{"compound": "1L-PtTe2 on a ZrSiS electrode", "method": "r2SCAN+rVV10 with HSE06 band edges", "remark": "this method failed a lab check: a barrier's change between two contacts, against spectra", "barrier height Φ_Bn [eV]": 0.851, "barrier height Φ_Bp [eV]": -0.20}
{"compound": "YC2 on ZnO(0001)", "method": "r2SCAN with HSE06 band edges", "remark": "this method failed its lab check", "barrier height Φ_Bn [eV]": -0.20, "barrier height Φ_Bp [eV]": 2.70}
{"compound": "Ru2Si on GaSb(001)", "method": "r2SCAN with HSE06 band edges", "remark": "this method failed a lab check: a barrier's change between two contacts on one III–V crystal; this method failed a lab check: a barrier's change between two nitrides or other such compounds on Si or Ge", "barrier height Φ_Bn [eV]": 0.38, "barrier height Φ_Bp [eV]": 0.15}
{"compound": "cubic TaC(100) contact to hexagonal SrP(10-10)", "method": "r2SCAN+rVV10 with HSE06 band edges", "remark": "this method failed a lab check: a barrier's change between two metals on one substrate", "barrier height Φ_Bn [eV]": 0.33, "barrier height Φ_Bp [eV]": 0.81}
{"compound": "RuB2 on c-BN(110)", "method": "r2SCAN with HSE06 band edges", "remark": "this method failed its lab check", "barrier height Φ_Bn [eV]": 2.93, "barrier height Φ_Bp [eV]": 2.85}
{"compound": "Ta(110)/YAlO3(100)", "method": "r2SCAN+rVV10 with HSE06 band edges", "barrier height Φ_Bn [eV]": 2.89}
{"compound": "cubic Fe(110) contact to orthorhombic PbO(100)", "method": "r2SCAN+rVV10 with HSE06 band edges", "remark": "this method failed a lab check: a barrier's change between two metals on one substrate", "barrier height Φ_Bn [eV]": 0.75, "barrier height Φ_Bp [eV]": 2.15}
{"compound": "C_N substitutional defect at the TiN(111)/GaN(10-10) heterointerface", "system": "3.03·10¹⁴ at./cm²", "method": "r2SCAN", "remark": "a lone dopant may differ; an idealized interface; this method failed its lab check on Si and Ge", "n-type SBH [eV]": 0.85, "hole barrier height [eV]": 1.50}
{"compound": "cubic RuAl(100) contact to hexagonal Si3N4(10-10)", "method": "r2SCAN+rVV10 with HSE06 band edges", "remark": "this method failed a lab check: a barrier's change between two metals on one substrate", "barrier height Φ_Bn [eV]": 3.20, "barrier height Φ_Bp [eV]": 2.59}
{"compound": "NbGe2 on ZnS(110)", "method": "r2SCAN with HSE06 band edges", "remark": "this method failed a lab check: a barrier's change between two contacts on one III–V crystal; this method failed a lab check: a barrier's change between two nitrides or other such compounds on Si or Ge", "barrier height Φ_Bn [eV]": 1.66, "barrier height Φ_Bp [eV]": 1.70}
{"compound": "TaNi3 on GaN(10-10)", "method": "r2SCAN with HSE06 band edges", "remark": "this method failed its lab check", "barrier height Φ_Bn [eV]": 0.87, "barrier height Φ_Bp [eV]": 2.28}
{"compound": "Mo(110)/zinc blende-structured SiC(110)", "method": "r2SCAN+rVV10 with HSE06 band edges", "barrier height Φ_Bn [eV]": 0.48, "experimental value": "Mo on SiC (4H): Schottky barrier for electrons 1.11 eV (film, (0001) face, n-type, as deposited, I-V)"}
{"compound": "monoclinic TaSb2(001) contact to monoclinic HfO2(11-1)", "method": "r2SCAN+rVV10 with HSE06 band edges", "remark": "this method failed a lab check: a barrier's change between two metals on one substrate", "barrier height Φ_Bn [eV]": 1.54, "barrier height Φ_Bp [eV]": 4.12}
{"compound": "AlB2-type YSi2(11-20) contact to rhombohedral KErS2(0001)", "method": "r2SCAN+rVV10 with HSE06 band edges", "remark": "this method failed a lab check: a barrier's change between two metals on one substrate; 4f levels left out", "barrier height Φ_Bn [eV]": 2.85, "barrier height Φ_Bp [eV]": 0.35}
{"compound": "ScAu on AlN(000-1)", "method": "r2SCAN with HSE06 band edges", "remark": "this method failed its lab check", "barrier height Φ_Bn [eV]": 1.82, "barrier height Φ_Bp [eV]": 3.79}
{"compound": "1L-α-In2Se3 (octahedral In down) on a TiTe2 electrode", "method": "r2SCAN+rVV10 with HSE06 band edges", "remark": "this method failed a lab check: a barrier's change between two contacts, against spectra", "barrier height Φ_Bn [eV]": -0.102, "barrier height Φ_Bp [eV]": 1.639}